isolated tantalum atom on a free-standing hexagonal BN monolayer with a quadruple vacancy, formed by removing one B atom and the three atoms bonded to it by r²SCAN+rVV10 (remark: not checked against measurements; leaving the opening costs more) => barrier to cross the sheet from its landing position 0.02 eV
Ir(111) surface with a 1/4 ML (2×2) oxygen overlayer in fcc hollow sites, C atom (in C5H5Ru; bonded to H, 2 C and Ru; one of 5 alike) of the adsorbed product of the step RuCp2 → Ru(C5H5)* + C5H5*, at a coverage of 0.98/nm² by PBEsol ΔSCF on r²SCAN+rVV10 geometries (remark: its lab check passed, but had no case like this; the product may have lower forms) => Fermi-referenced C 1s XPS binding energy calibrated to a single measured peak 284.49 eV
dissociative electron attachment to gas-phase CH2FCF2 yielding C2HF3⁻ + H, parent molecule: 1,1,2-trifluoroethyl radical by r²SCAN-D4//ωB97X-D3(BJ) (remark: not checked against measurements) => minimum energy thermochemically required for the reaction at 0 K 2.43 eV
adsorbed CH2C(CH)O on Si-terminated NiSi2(111) by rev-vdW-DF2 => net QTAIM charge on the adsorbate -2.02 e, ΔΦ (after minus before adsorption) at one adsorbate per 1.15 nm² -0.22 eV, upper end of the adsorbate's harmonic vibrational spectrum 3048 cm^-1
baddeleyite-type HfO2, nearest-neighbor C_O–C_O pair, charge +1, spin 1/2, on the O site with 3 Hf at a mean 2.08 Å and the O site with 3 Hf at a mean 2.08 Å, about C1 symmetry, nucleus: O with 4 Hf at 2.15 to 2.26 Å, 2.98 Å from the atom with the most spin by HSE06 hybrid DFT => oxygen-17 hyperfine interaction tensor eigenvalue closest to zero -1.99 MHz, oxygen-17 hyperfine interaction tensor eigenvalue with the middle absolute value -2.10 MHz, ¹⁷O A-tensor eigenvalue of largest magnitude -10.8 MHz, core-polarisation term of the isotropic ¹⁷O HFCC 2.18 MHz
a-InGaZnO4 obtained at a quenching rate of 3 K ps⁻¹, O atom (of a hydroxyl; neighbours Ga at 1.88 Å (which has 4 O), In at 2.18 Å (6 O); H at 0.997 Å; 1.0 Å from the defect) at interstitial H (charge +1; as a hydroxyl; nearest metals Ga at 2.3 Å, In at 2.5 Å, In at 2.8 Å, In at 3.1 Å and Zn at 3.2 Å) by HSE06 on r²SCAN geometries (remark: such values missed their lab check; a learned potential made the glass; the sign means little, as η is near 1) => ¹⁷O NMR quadrupolar coupling parameter C_Q -4.89 MHz, quadrupolar asymmetry parameter η_Q 0.98
a Si dangling bond (backed by three O) near the interface of SiO2 on Si(111) (model 2), 1.2 Å into the amorphous SiO2 from interface 1, Fermi level at the VBM of Si, against H2 molecules by r2SCAN meta-GGA (remark: one site in one model; not checked against measurements) => E^f (q = +1), H-passivated site as reference 1.94 eV, E^f (q = 0), H-passivated site as reference 1.90 eV
gaseous WCl2Br, name: bromodichlorotungsten by r²SCAN-D4//ωB97X-D3(BJ) (remark: not checked against measurements; a ground state's spin is unsure) => first adiabatic ionization energy 7.97 eV
an isolated pair of neutral Mg and Sr atoms, lowest electronic state found, relative to the separate atoms by scalar-relativistic r²SCAN (remark: not checked against measurements) => V(r = 0.2 Å) 8664.4 eV, V(r = 0.25 Å) 5408.6 eV, V(r = 0.3 Å) 3530.7 eV, V(r = 0.35 Å) 2410.3 eV, V(r = 0.4 Å) 1717.7 eV, V(r = 0.45 Å) 1269.2 eV
the gas-phase reaction TiI4 → TiI3 + I by CCSD(T)//PBE0-D3(BJ) (remark: not checked against measurements) => molar reaction enthalpy at 298 K 249.1 kJ/mol
AlTi (space group #123), free-standing (111) nanofilm (thickness 0.69 nm), orientation relative to the four-atom cell axes, thickness of 3 atomic planes by PBEsol on rescaled r²SCAN geometries (remark: functionals differ widely on its moments; another spin state competes) => density of states at the Fermi level 1.20 states/(eV atom)
Pt(CH2)(CH3)(CO)2* decomposition to Pt(CH3)(CO)2* + CH2* on an Si-terminated PtSi(011) slab with axes labelled so that b < a < c by harmonic transition-state theory on r²SCAN+rVV10//rev-vdW-DF2 (remark: the same calculation in rev-vdW-DF2 missed its lab check on barriers) => log10(k_f/s⁻¹) at 200 °C 6.2, log10(k_f/s⁻¹) at 300 °C 7.5, log10(k_f/s⁻¹) at 400 °C 8.4, common logarithm of the rate constant of the back reaction in s⁻¹ per site, at 300 °C and unit coverages 10.0